First-principles data

[RPBE//r2SCAN+rVV10] hydroxylated (101) face of α-cristobalite (SiO₂) bearing 4.9 Q³ silanols per nm², etch step (*O)3SiBr + HF(g) → (*O)3SiF + HBr(g) (HF replacing Br), supercell cross-section 1.63 nm² (remark: r2SCAN+rVV10 missed its lab check on barriers): activation barrier (from the adsorbed state) = 1.58 eV, transition-state energy (relative to the separated reactants) = 1.32 eV, reverse barrier (from the adsorbed products) = 2.01 eV
[r2SCAN+rVV10] (111)-oriented silicon in which every top surface atom carries one H atom, etch step (*Si)GeF3 + HCl(g) → *SiH + GeClF3(g) (HCl breaking the last Ge-Si back bond), supercell cross-section 1.15 nm² (remark: this method missed its lab check on barriers; a lower path may exist): activation barrier (from the adsorbed state) = 1.92 eV, transition-state energy (relative to the separated reactants) = 1.66 eV, reverse barrier (from the adsorbed products) = 1.68 eV